Compound  Symmetry  Method  Result
K6O(PO4)Cl  F-43m, no. 216  r2SCAN shifted to the HSE06 gap  RI (long-wavelength limit) 1.54; ε_inf 2.38; real refractive index (589 nm) 1.57; Abbe's number 24; direct absorption onset at α = 1 μm⁻¹ 3.33 eV; calculated absorption onset relative to the band gap 0.07 eV
Ce2ThO6  Immm, no. 71  r2SCAN shifted to the HSE06 gap  RI (long-wavelength limit) 2.29; ε_inf 5.24; real refractive index (589 nm) 2.40; double refraction at long wavelengths 0.005; birefringence at a wavelength of 589 nm 0.004; Abbe's number 14
CsKCeS3  C2/c  r2SCAN+rVV10 shifted to the HSE06 gap  RI (long-wavelength limit) 2.10; ε_inf 4.42; real refractive index (589 nm) 2.39; double refraction at long wavelengths 0.211; birefringence at a wavelength of 589 nm 0.393; direct absorption onset at α = 1 μm⁻¹ 2.32 eV
RbCuHfSe2S  Cmcm, no. 63  r2SCAN shifted to the HSE06 gap  RI (long-wavelength limit) 2.67; ε_inf 7.12; real refractive index (589 nm) 2.97; double refraction at long wavelengths 0.430; birefringence at a wavelength of 589 nm 0.511; direct absorption onset at α = 1 μm⁻¹ 1.40 eV